First-principles data

Q: What does r²SCAN give for Rh5IrAl6 in Cmmm?
A: The resistivity–mean free path product along the worst axis is 18.8 ×10⁻¹⁶ Ω m².

Task: estimate the r²SCAN result for trigonal Ta₃VCr₈ in P3m1, trigonal (remark: metallic, and in good metals electrons carry most of the heat).
Answer: ratio of bulk modulus to shear modulus 3.01, compressional wave velocity 5.93 km s⁻¹, speed of sound (transverse waves) 2.85 km s⁻¹, mean sound velocity vm 3.20 km s⁻¹, Debye characteristic temperature 402 K and amorphous limit of the lattice thermal conductivity 1.1 W/mK